Computed values

DFT-PBEsol gives substitutional In on the Si site in β-molybdenum disilicide (sublattice concentration 1/18) a lattice constant a of 4.624 Å, a lattice constant c of 6.584 Å, a mean distance from the doped site to its 10 nearest neighbours of 2.698 Å and a change in volume per atom of 2.506 %.